{"compound": "Ag6TiF12", "space_group": "R-3", "method": "DFT (r2SCAN)", "remark": "may be too low, without LO-TO splitting", "upper limit of the phonon spectrum [1/cm]": 589}
{"compound": "SrO2", "space_group": "C2/c", "method": "DFT (r2SCAN)", "upper limit of the phonon spectrum [1/cm]": 882, "phonon band centre [1/cm]": 290, "Debye characteristic temperature from the first moment of the phonon spectrum [K]": 557, "widest phononic band gap [1/cm]": 466, "E_ZPE [meV per atom]": 54.0, "constant-volume specific heat (Cv, 298 K) [J/(g K)]": 0.521}
{"compound": "InAl3Te4", "space_group": "P6_3mc, No. 186", "method": "r²SCAN+rVV10", "upper limit of the phonon spectrum [1/cm]": 434, "phonon band centre [1/cm]": 164, "Debye characteristic temperature from the first moment of the phonon spectrum [K]": 315, "widest phononic band gap [1/cm]": 53, "E_ZPE [meV per atom]": 30.6, "constant-volume specific heat (Cv, 298 K) [J/(g K)]": 0.263}
{"compound": "In3GaO6", "space_group": "Ia-3, No. 206", "method": "DFT (r2SCAN)", "upper limit of the phonon spectrum [1/cm]": 646, "phonon band centre [1/cm]": 338, "Debye characteristic temperature from the first moment of the phonon spectrum [K]": 648, "widest phononic band gap [1/cm]": 0, "E_ZPE [meV per atom]": 62.8, "constant-volume specific heat (Cv, 298 K) [J/(g K)]": 0.384}
{"compound": "kurgantaite SrCaB5O9Cl·H2O", "method": "DFT (r2SCAN)", "upper limit of the phonon spectrum [1/cm]": 3505, "highest longitudinal-optic mode frequency at the Brillouin zone centre [1/cm]": 3504, "phonon band centre [1/cm]": 695, "Debye characteristic temperature from the first moment of the phonon spectrum [K]": 1332, "widest phononic band gap [1/cm]": 1779, "E_ZPE [meV per atom]": 129.2}
{"compound": "Rb2MnF5", "space_group": "P4/mmm", "method": "r²SCAN+U", "upper limit of the phonon spectrum [1/cm]": 614, "highest longitudinal-optic mode frequency at the Brillouin zone centre [1/cm]": 609, "phonon band centre [1/cm]": 220, "Debye characteristic temperature from the first moment of the phonon spectrum [K]": 422, "widest phononic band gap [1/cm]": 37, "E_ZPE [meV per atom]": 41.0}
{"compound": "CuU3O10", "space_group": "P-1, No. 2", "method": "DFT (r2SCAN)", "upper limit of the phonon spectrum [1/cm]": 913, "highest longitudinal-optic mode frequency at the Brillouin zone centre [1/cm]": 913, "phonon band centre [1/cm]": 317, "Debye characteristic temperature from the first moment of the phonon spectrum [K]": 608, "widest phononic band gap [1/cm]": 22, "E_ZPE [meV per atom]": 58.9}
{"compound": "InRhF6", "space_group": "C2/m, No. 12", "method": "r²SCAN+rVV10", "upper limit of the phonon spectrum [1/cm]": 691, "highest longitudinal-optic mode frequency at the Brillouin zone centre [1/cm]": 691, "phonon band centre [1/cm]": 299, "Debye characteristic temperature from the first moment of the phonon spectrum [K]": 573, "widest phononic band gap [1/cm]": 29, "E_ZPE [meV per atom]": 55.5}